## ScNi2Au in P4/mmm, tetragonal, neutral Sc antisite on the Au site, relative to the pure elements, supercell of 32 atoms
PET-OMat-S (machine-learned potential) results
E_f: 0.89 eV

## InAl4P4Sb in R3m, neutral Sb vacancy, 40-atom cell, from the pure elements
PBEsol+D3(BJ) results
remark: doubtful: it includes the strain energy of another functional's geometry
E_f: 2.69 eV